DFT results

PW91 run on Sr2ZrTiO6 (space group P4/mmm, No. 123), 2/2 superlattice finished: me* = 0.67 m₀